First-principles data

At the HSE06@PBE level, tetragonal ordered HfGe0.5Si0.5O4 (I-4) (biaxially strained by +2% in the (100) plane) shows a calculated VBM–CBM gap of 6.1 eV. According to optB86b-vdW, monoclinic ordered PtNiGe0.5Si1.5 (Pm) has a calculated VBM–CBM gap of 0.0 eV. According to HSE06, tetragonal SnTi2BaO6 (P4/mmm) has a calculated minimum direct band gap of 2.551 eV. According to GGA-PBE, tetragonal AlNiCoTa (P4mm) has a formation enthalpy of -0.4 eV per atom.